crystal & symmetry & system & theory & remark & minimum resonant phonon-scattering frequency, sharp or broad, from the phase shifts δ(ω) [THz] \\
\hline
wurtzite BeO & P6_3mc, #186 & nitrogen interstitial defect (N_i), q = -1 & PBEsol (partly with r2SCAN force constants) + T-matrix & not checked against measurements; the defect's scattering is probably a little low; a charged defect's resonance can depend on the cell's size & 5.8 \\
zinc-blende Ge0.5Si0.5 & - & antimony atom occupying a silicon lattice site (Sb_Si), ordered structure, +1 charge state & PBEsol (partly with r2SCAN force constants) + T-matrix & not checked against measurements; the real, disordered material conducts heat much less well & 2.1 \\